We ran HSE06 on ordered Sc2PSe0.75S0.25 [Fmm2] and found that its theoretical electronic band gap is 0.00 eV.